crystal, symmetry, method, result
RbTlV2O6, C2/c, r2SCAN, "electrons per atom (filled shells, V 3d) 3.0; band centre from the valence band top (filled shells, V 3d) -3.06 eV; electrons per atom (filled shells, O 2p) 4.8; band centre from the valence band top (filled shells, O 2p) -2.08 eV"
GaCdSbO5, C2/c, r2SCAN, "electrons per atom (filled shells, Sb 5s) 0.7; band centre from the valence band top (filled shells, Sb 5s) -7.88 eV; electrons per atom (filled shells, Sb 5p) 1.1; band centre from the valence band top (filled shells, Sb 5p) -4.41 eV; electrons per atom (filled shells, O 2p) 5.1; band centre from the valence band top (filled shells, O 2p) -2.16 eV"
Ti2MnPdPt2Al2, P-4m2, r2SCAN, "electrons per atom (filled shells, Pt 5d) 8.9; band centre from the Fermi level (filled shells, Pt 5d) -4.54 eV; electrons per atom (filled shells, Al 3p) 2.6; band centre from the Fermi level (filled shells, Al 3p) -3.86 eV"
AlPdPt2, P4/mbm, r2SCAN, "electrons per atom (filled shells, Pt 5d) 9.0; band centre from the Fermi level (filled shells, Pt 5d) -3.47 eV; electrons per atom (filled shells, Pd 4d) 9.3; band centre from the Fermi level (filled shells, Pd 4d) -2.99 eV; electrons per atom (filled shells, Al 3p) 2.0; band centre from the Fermi level (filled shells, Al 3p) -4.62 eV"
Ca3LaMg4, P4/mmm, r2SCAN, "electrons per atom (filled shells, La 5d) 2.9; band centre from the Fermi level (filled shells, La 5d) -1.07 eV; electrons per atom (filled shells, La 4f) 0.1; band centre from the Fermi level (filled shells, La 4f) -0.57 eV"
Cr8Mn3CuS16, R3m, r2SCAN, "electrons per atom (filled shells, S 3p) 4.8; band centre from the Fermi level (filled shells, S 3p) -3.37 eV"
CeLi2N2, P-3m1, r2SCAN, "electrons per atom (filled shells, Ce 5d) 1.8; band centre from the valence band top (filled shells, Ce 5d) -2.02 eV; electrons per atom (filled shells, Ce 4f) 0.9; band centre from the valence band top (filled shells, Ce 4f) -0.90 eV; electrons per atom (filled shells, N 2p) 4.2; band centre from the valence band top (filled shells, N 2p) -1.45 eV"
CeKRb2F6, P2_1/c, r²SCAN+U, "electrons per atom (filled shells, Ce 4f) 1.2; band centre from the valence band top (filled shells, Ce 4f) -0.50 eV; electrons per atom (filled shells, F 2p) 5.6; band centre from the valence band top (filled shells, F 2p) -5.28 eV"